First-principles data

crystal & symmetry & experiment & method & remark & result \\
\hline
InMgNiRh & F$\bar{4}$3m, cubic & - & DFT (r2SCAN) & - & ρ 8.30 g/cm^3; cohesive energy 3.94 eV/atom; density of states at the Fermi energy 0.44 per eV per atom \\
KTl & P$\bar{6}$, hexagonal & - & DFT (r2SCAN) & the magnetic order is undecided & max. atomic moment 0.60 μB; magnetic polarization J 0.02 T; modulus of the electron spin polarization P(E$_F$) 63 % \\
Ba$_3$Er$_4$O$_9$ & R3, rhombohedral & - & hybrid DFT (HSE06) & 4f levels left out & theoretical min. direct gap 5.07 eV \\
AgNaSe & P6$_3$mc, hexagonal & - & DFT (r2SCAN) & - & E$_{form}$ -0.67 eV/atom \\
Au$_2$KRbS$_6$ & C2, monoclinic & - & r2SCAN+rVV10 & - & net magnetic moment μ 0.00 Bohr magnetons per atom \\
Hg$_3$O$_4$Tl$_4$ & P2/m, monoclinic & - & DFT (r2SCAN) & - & theoretical electronic band gap 1.15 eV \\
Mn$_6$Mo$_6$P$_7$ & P$\bar{6}$, hexagonal & - & DFT (r2SCAN) & - & theoretical electronic band gap 0.00 eV \\
NiCrO4 & Cmcm & - & r2SCAN+U & - & ρ 4.18 g/cm^3 \\
Ba$_3$Cd$_2$Li$_2$S$_6$ & P$\bar{3}$m1, trigonal & - & r2SCAN+rVV10 & - & volume per atom 26.0 Å^3/atom \\
GeKNi & P4/nmm, tetragonal & - & r2SCAN+rVV10 & the magnetic order is undecided & max. atomic moment 0.02 μB; magnetic polarization J 0.02 T; modulus of the electron spin polarization P(E$_F$) 24 %; energy by which FM order is favored over the best competing order 3 meV per magnetic atom \\
AlSnTh$_2$ & Fm$\bar{3}$m, cubic & - & DFT (r2SCAN) & - & net magnetic moment μ 0.33 Bohr magnetons per atom \\
CCdFKO$_3$ & P$\bar{6}$c2, hexagonal & - & DFT (r2SCAN) & - & net magnetic moment μ 0.00 Bohr magnetons per atom \\
Cs2WO2F4 & Cm & - & HSE06+D3 & - & E$_{form}$ -2.76 eV/atom \\
Cs$_2$Re$_2$Se$_5$ & R$\bar{3}$c, rhombohedral & - & r2SCAN+rVV10 & - & volume per atom 32.3 Å^3/atom \\
B$_2$CGdPt$_2$ & I4/mmm, tetragonal & - & DFT (r2SCAN) & - & max. atomic moment 6.98 μB; magnetic polarization J 0.00 T; modulus of the electron spin polarization P(E$_F$) 0.0 %; energy by which FM order is favored over the best competing order -3 meV per magnetic atom \\
S$_3$U$_2$Y$_2$ & R$\bar{3}$m, rhombohedral & - & DFT (r2SCAN) & - & shear modulus 83 GPa; elastic modulus 204 GPa \\
S$_3$SiTl$_2$ & P$\bar{1}$, triclinic & S3SiTl2 (triclinic, P-1): density = 5.57 g/cm³ (calculated from lattice parameters, X-ray) & DFT (PBE) & - & ρ 4.61 g/cm^3; formation energy with respect to competing phases -24 meV atom⁻¹; cohesive energy 3.56 eV/atom \\
cesium vanadium trichloride & P6$_3$/mmc, hexagonal & ordered moment = 1.9 μB (CsNiCl3 type, single crystal, for V, extrapolated to 0 K) & r2SCAN+U+rVV10 & - & max. atomic moment 2.44 μB; magnetic polarization J 0.00 T; energy by which FM order is favored over the best competing order -120 meV per magnetic atom \\
NpNiB4 & Pbam & - & DFT (r2SCAN) & the magnetic order is undecided & max. atomic moment 2.97 μB; magnetic polarization J 0.70 T; modulus of the electron spin polarization P(E$_F$) 3 % \\
CsCu2AsO4 & I4/mcm & - & DFT (r2SCAN) & - & ρ 3.97 g/cm^3; cohesive energy 4.04 eV/atom \\
Cs2KAs & P213 & - & DFT (PBE) & - & net magnetic moment μ 0.00 Bohr magnetons per atom \\
MnS$_5$Sr$_3$ & P6$_3$/m, hexagonal & - & DFT (r2SCAN) & - & E$_{form}$ -1.79 eV/atom \\
PRhSe & R3, rhombohedral & - & hybrid DFT (HSE06) & - & theoretical min. direct gap 2.21 eV \\
BeC$_2$Sc$_2$ & I4/mmm, tetragonal & - & r2SCAN+rVV10 & - & volume per atom 12.6 Å^3/atom \\